Simulation summary

compound  symmetry  theory  HSE06 Young's modulus [GPa]  G_HSE06 [GPa]  bulk modulus calculated with the HSE06 hybrid functional [GPa]  specific acoustic impedance [MRayl]
LiNi3AlO5  Cm  DFT-HSE06  286  115  188  43.62